DFT results

Ni3Cu2Pt (space group C2/m, #12); RPA@PBEsol (remark: doubtful: it includes the strain energy of another functional's geometry); ΔH_mix relative to NiPt (R-3m) and NiCu (R-3m) -23.11 meV atom⁻¹